An O atom (bonded to 1 In, 1 Ga and 1 Zn; 2.00 Å from the defect) at interstitial H (charge +1; as a hydroxyl; nearest metals Ga at 2.3 Å, Zn at 2.5 Å, In at 2.6 Å, Ga at 2.8 Å and Zn at 3.4 Å) in low-density a-InGaZnO4 (ρ = 5.24 g/cm³) was studied in r²SCAN (remark: not checked against measurements; a learned potential made the glass; includes a lasting rearrangement of the glass; without the cell's charged background, about 0.2 eV higher per unit of positive charge; with the core hole its sign may differ), where its initial-state O 1s binding-energy shift (relative to its element's mean in the defect-free film) equals 0.04 eV and its initial-state O 1s binding-energy shift (relative to the same atom without the defect) equals 0.18 eV.